Calculated properties

Mg2AuAg [P4/mmm] | LAK | formation energy: -0.32 eV per atom